Computed values

According to ωB97M-V/SMD//B3LYP-D4, the third intermediate in the aqueous oxidation of the Ge-Si bond of Ge(OH)3-SiH3 (a cluster model of SiGe) by H2O2 with HF (3 further explicit waters, etchant at 1 mol/L, its parts already together, multistep oxidation; at this point: with the bond broken and nothing in its place) has an intrinsic atomic orbital charge on the central Ge of 0.85 e and an intrinsic atomic orbital charge on the leaving Si of 1.07 e.

At the ωB97M-V/SMD//B3LYP-D4 level, the 2nd intermediate in Ge-Si cleavage with OH⁻(aq) as the etching species and the Ge(SiH3)(OH)2-SiH3 cluster standing in for SiGe (4 further explicit waters, etchant at 1 mol/L, associative path; at this point: with the bond broken and a new group on the center) shows an intrinsic atomic orbital charge on the central Ge of 1.31 e and an intrinsic atomic orbital charge on the leaving Si of -0.29 e.